Calculated properties

W(110) with a (2×1) array of threefold-coordinated O adatoms at a coverage of 0.5 ML, reaction [C4H9S]* + HfCl4 → Cl* + [C4H9S]HfCl3* at a full inhibitor layer of butanethiol (bound by BuSH → C4H9S* + ½ H2; 5.3 per nm²), less one molecule per cell,, 1.70 nm² periodic slab, gas held at 10 Pa | transition-state theory on optB88-vdW//r2SCAN+rVV10 (remark: not checked against measurements; from a constrained structure, not a true saddle; the reference layer relaxed to a lower form; the top may be a constrained point on the way into the layer; with estimated vibrations) | Arrhenius activation energy of the reaction from the adsorbed state at 250 °C: 1.33 eV | log10 of the surface reaction rate constant relative to the adsorbed state, k in s⁻¹, T = 250 °C: -0.1 | log10 of the backward rate constant (s⁻¹) at 250 °C: -0.4 | log10 of the site-normalized forward reaction rate in s⁻¹ at 250 °C, treating the reaction as irreversible: -7.1
hydroxylated m-HfO2(-111) (2.3 terminal OH/nm², 2.3 bridging OH/nm²), reaction [C4H9S]* + MoO2Cl2 → Cl* + [C4H9S]MoO2Cl* at a full inhibitor layer of butanethiol (bound by BuSH + OH* → C4H9S* + H2O; 3.8 per nm²), less one molecule per cell,, slab cell with a surface area of 1.31 nm² | r2SCAN+rVV10 (remark: not checked against measurements; in the adsorbed product the ligand only bridges to the surface) | adsorbed-product state energy with respect to the isolated reactants: -1.90 eV